First-principles data

According to DFT (PBEsol), Ni5Pt6Si (Cmmm, orthorhombic) has a heat of formation of -0.23 eV/atom. At the DFT (r2SCAN) level, the Cu2YLa (110) surface (Fm-3m, cubic) (9.9-Å-thick slab) shows an E_vac − EF of 2.91 eV. According to HSE03, the WTa2C3 (001) surface (I4/mmm, tetragonal) (6.6-Å-thick slab) has an E_vac − EF of 3.55 eV. At the DFT (PBEsol) level, a (100) film of CaMgBi (about 9 Å thick (on the ordered crystal's own axes), with La for the outermost Ca) shows a mean nearest-neighbour distance of 3.161 Å, an out-of-plane distance between the outermost atoms of 6.856 Å and a substituent–host nearest-neighbor distance in the film of 3.205 Å. According to optB88-vdW, the Mo2NbTa (110) surface (P4/mmm, tetragonal) (9.0-Å-thick slab) has an E_vac − EF of 4.73 eV. At the DFT (PBEsol) level, the Ta2HfN (100) surface (P4/nmm, tetragonal) (6.5-Å-thick slab) shows an E_vac − EF of 3.84 eV. According to r2SCAN+D4, MgCa2O3 (Immm, orthorhombic) has a calculated Eg (direct) of 5.100 eV. At the mBEEF level, Se substituting for Sb (site 1 of 3) in In5GaP3Sb3 (P3m1) (1 in 9) (remark: doubtful: it includes the strain energy of another functional's geometry) shows a substitutional energy of -0.50 eV. At the hybrid DFT (HSE06) level, the PtSrO3 (110) surface (Cmcm, orthorhombic) (6.1-Å-thick slab) shows a calculated Eg (direct) of 1.611 eV. According to r2SCAN+SOC, the PtSnGe (110) surface (F-43m, cubic) (4.4-Å-thick slab) has an electronic density of states near the Fermi level (within about 0.2 eV) of 0.437 states/eV per atom. According to hybrid DFT (HSE06), a neutral C vacancy (V_C) (site 1 of 3) in Sn3Ge8C3 (Cm, monoclinic) (simulation box of 42 atoms) has an electronic density of states near the Fermi level (within about 0.4 eV) of 0.135 states/eV per atom. According to MS0, Li2ScInTe4 (Fdd2) has a calculated band-gap energy of 0.21 eV.